First-principles data

Compound, Symmetry, Method, Shear modulus [GPa], Young's modulus [GPa]
Y9ScB14O3, P3m1, r²SCAN, 144, 334